First-principles data

Formula & Case & Theory & Remark & Result \\
\hline
GaN(0001), with three F for every four top Ga atoms & reaction Ga* + F* + Hhfac(g) → Ga(hfac)* + HF(g) at a top Ga atom (originally bonded to 3 N and 3 F), 1.40 nm² cell & r²SCAN+rVV10 & not checked against measurements; the polar slab has an unscreened field & energy change on ligand uptake -1.41 eV \\
gas-phase reaction LaMe3 → LaMe2 + Me & - & PBE0-D3(BJ) & - & length of the La-C bond to the dissociating ligand before dissociation 2.460 Å; Σ(Wiberg-Mayer bond orders) to the leaving ligand 0.88; inverse compliance constant of the breaking bond 121 N/m; Bader charge of the leaving ligand in the reactant -0.63 e; electronic dissociation energy to unrelaxed fragments 302 kJ/mol \\